Calculated properties

At the HSE06 level, the H_i-Zn_Ga associate in zinc-blende gallium monophosphide (charge -1, spin 1/2, about Cs symmetry, nucleus: P with 4 Ga at 2.36 to 2.38 Å, 2.38 Å from the atom with the most spin, mean of 2 alike) (remark: this charge is never the stable one; the isotropic part lacks core polarization) shows an isotropic ³¹P hyperfine coupling constant of 68.1 MHz and a ³¹P anisotropic hyperfine coupling constant b (A∥ = a + 2b) of 9.27 MHz.
At the HISS level, an N vacancy with added H near the interface of SiO2 on the polar faces of GaN (1.3 Å into the GaN from interface 1, the Ga face, (0001), of GaN against SiO2) (remark: one site in one model; the defect moves or rebonds away from this site; includes a wider rearrangement of the stack; the passivant doesn't stay bonded at the defect; not checked against measurements) shows a binding energy E_b referenced to an isolated H atom, positive for a bound state, with the defect charge unchanged at -1 of 1.98 eV.
At the harmonic transition-state theory on r2SCAN+rVV10//rev-vdW-DF2 level, the dissociation of adsorbed MoOCl4 into adsorbed MoCl4 and O on CH3-precovered Mo(321) (7.2 CH3 per nm²) (1.11 nm² cell) (remark: the same calculation in rev-vdW-DF2 missed its lab check on clean surfaces' barriers; the layer rearranges into a higher form than its reference, and a lower one may exist; the barrier may be too high, as the path starts above the reactants' lowest state; the search may have missed a lower arrangement of the layer; may be too fast, as any rise to the separated fragments isn't counted) shows a log10(k_f/s⁻¹) at 200 °C of -3.4, a log10(k_f/s⁻¹) at 300 °C of -0.4 and a log10(k_f/s⁻¹) at 400 °C of 1.8.
At the PBEsol ΔSCF on r2SCAN geometries level, the V_N-Li_Ga associate in wurtzite gallium mononitride (P63mc) (charge +1, atom: Ga with 3 N at 1.86 to 1.88 Å, 2.3 Å from the defect) (remark: such values missed their lab check, which had only other elements) shows a ΔE_B(Ga 2p) relative to the perfect crystal of 1.28 eV.
According to r²SCAN, a Zn atom (bonded to 4 O; 3.62 Å from the defect) at interstitial H (charge -1; as H on metal; nearest metals In at 1.8 Å, In at 1.9 Å, Zn at 2.9 Å, Zn at 3.0 Å and Zn at 3.2 Å) in In-Zn-O in the amorphous phase (In:Zn at. ratio 1:1) (remark: such values missed their lab check; a learned potential made the glass; usually not the lowest form at this charge) has a zinc-67 quadrupolar coupling C_Q of 19.4 MHz and an asymmetry parameter η of the electric field gradient tensor of 0.20.
At the HSE06-D3(BJ)//r2SCAN+rVV10 level, the etch step (*N)2(*NH)SiH + HF(g) → (*N)2(*NH)SiF + H2(g) (HF replacing H) on β-Si3N4(0001) with 6.0 Si-H and 6.0 NH per nm² (1.50 nm² cell) (remark: not checked against measurements) shows a reactant adsorption energy (negative if bound) of -0.46 eV, a ΔE (separated reactants → separated products) of -1.42 eV, an energy of the adsorbed products relative to the separated reactants of -1.51 eV and a desorption energy of the gas-phase product of 0.09 eV.
According to r2SCAN-D4//ωB97X-D3(BJ), the gas-phase ion-pair formation e⁻ + Cu(nacnac)(PF3) → Cu(nacnac)⁺ + PF3⁻ + e⁻ (nacnac: N,N'-dimethyl-2,4-pentanediiminato) (remark: not checked against measurements) has a thermochemical threshold at 0 K of 8.44 eV.
According to optB86b-vdW, a 4-layer stack of MoSi2N4 in AbBcBbA CaAbAaC AbBcBbA BcCaCcB stacking (sites lettered from the bottom, anions in capitals) (remark: not checked against measurements) has an avg. ESP at layer 2 atoms minus avg. ESP at layer 1 atoms (bottom-up numbering) of -131.0 mV, an avg. ESP at layer 3 atoms minus avg. ESP at layer 2 atoms (bottom-up numbering) of 135.2 mV and an avg. ESP at layer 4 atoms minus avg. ESP at layer 3 atoms (bottom-up numbering) of 134.2 mV.
At the r²SCAN level, near-interface trivalent silicon (two Si back bonds, one O back bond), HfSiO4 on Si(001) (0.6 Å into the Si from interface 2, the lower (001) face of Si against HfSiO4, total charge 0, reaction: Si• + HF → Si-F + H) (remark: one path at one site in one model; not checked against measurements) shows a ΔE_rxn (separated reactants → separated products) of -0.09 eV.
According to LAK on r2SCAN geometries, a Ga atom (with a share of the trapped electrons; neighbours O at 1.87, 1.91 and 1.93 Å; nearest metal In at 2.93 Å; 1.49 Å from the defect) at an O vacancy (charge 0; the missing O was bonded to 1 In and 2 Ga; nearest metals Ga at 1.5 Å, In at 2.1 Å, Ga at 2.1 Å, In at 3.0 Å and In at 3.5 Å) in amorphous In-Ga oxide (In:Ga = 2:1) (remark: such values missed their lab check; a learned potential made the glass) has a nuclear quadrupole coupling constant C_Q of ⁷¹Ga of 20.0 MHz and an asymmetry parameter η of the electric field gradient tensor of 0.76.
According to PBEsol ΔSCF on r2SCAN+rVV10 geometries, an Al atom (bonded to 3 N, and to O of the surface) of intact adsorbed Al(NMe2)3 on hydroxylated α-Al2O3(0001), with 15.3 bridging OH per nm² (coverage 0.73 per nm²) (remark: its lab check passed, but had no case like this; its calibration, in a metal, may not carry over) has an Al 2p3/2 core ionization energy (relative to the vacuum level of the surface with no adsorbate, calibrated using one experimental peak) of 77.27 eV.
According to rev-vdW-DF2, the band of the Hf-Cl stretch of Cl bonded to two Hf (one mode per cell) at the reacting site after the step O-H* + HfCl4 → O-HfCl3* + HCl on hydroxylated m-HfO2(001) surface at a bridging OH coverage of 7.6 nm⁻² (1.1 nm² cell) (remark: such values missed their lab check in r2SCAN+rVV10; the product may have lower forms; less sure, as it couples to atoms that were held) has a harmonic vibrational wavenumber ν̃ of 314 cm⁻¹.